Simulation summary

r2SCAN+rVV10, with independent particles predicts that Ag<sub>2</sub>Mo<sub>3</sub>Te<sub>6</sub> (silver molybdenum telluride) [P-31m] (gap: HSE06, wavelength: 340, period: 93, width: 28, height: 140) has a film refractive index at 340 nm of 3.55 and an imaginary part of the film's refractive index at 340 nm of 2.46.
DFT-PBEsol gives the (3 2 1) facet of ScZr<sub>3</sub>Os<sub>4</sub> intermetallic [Im-3m] a specific surface energy of 2.80 J m-2.
first-order quasi-harmonic phonons in HSE06 (with r2SCAN's k-mesh correction) predicts that GaAlF<sub>6</sub> (gallium aluminum fluoride) [R-3] has a fraction of the positive contribution to thermal expansion canceled by modes with negative Grüneisen parameters at 300 K (HSE06) of 0.00 %, a linear thermal expansion coefficient along the a axis at 300 K (HSE06) of 30.7 ×10⁻⁶ K⁻¹, a b-axis CTE (HSE06, 300 K) of 30.7 ×10⁻⁶ K⁻¹, a HSE06 linear thermal expansivity parallel to c at T = 300 K of 2.6 ×10⁻⁶ K⁻¹, a HSE06 minimum directional coefficient of thermal expansion α<sub>min</sub> at 300 K of 2.6 ×10⁻⁶ K⁻¹ and a highest directional linear thermal expansivity at T = 300 K calculated with HSE06 of 30.7 ×10⁻⁶ K⁻¹.
r2SCAN+rVV10 predicts that Ca<sub>2</sub>YSi<sub>5</sub> (calcium yttrium silicide) [Amm2] has a rigidity modulus of 53 GPa and an elastic modulus (E) of 124 GPa.
DFT-HSE06 predicts that IrPSe [Pca2<sub>1</sub>] has a calculated VBM–CBM gap of 2.10 eV.
DFT-r2SCAN predicts that the (2-1-13) facet of Rh<sub>3</sub>S<sub>6</sub>Sb [R3] has a specific surface energy of 0.65 J m-2.
DFT-r2SCAN predicts that AlB3O6 [Pnma] (remark: without LO-TO splitting) has a highest phonon wavenumber at q = 0 (without LO–TO splitting) of 1612 cm^-1.
DFT-r2SCAN predicts that Mo3S4 [R-3] has a spin polarization of the current (negative for minority spin) of 0.00 %, a lowest plasma frequency ω<sub>p</sub> along any direction of 1.61 eV, an intraband plasma frequency maximised over crystal directions of 1.68 eV, a ρλ product of 37.0 10⁻¹⁶ Ω m², a ρλ along the best axis of 34.2 10⁻¹⁶ Ω m² and a worst-axis ρλ product of 38.6 10⁻¹⁶ Ω m².